With one-shot HSE06 on r²SCAN+rVV10 orbitals and geometries, we obtain for a free-standing rutile (P42/mnm) TiO2(100) slab with 6 cation layers (2×2 supercell, 3 × (NH substituted for O) per 54 Å² cell on each surface) (remark: not checked against measurements; these methods wrongly put other TiO2 phases below rutile) an energy relative to the bulk rutile (P42/mnm) phase and free NH3 and H2O at 0 K of 470.4 meV per cation.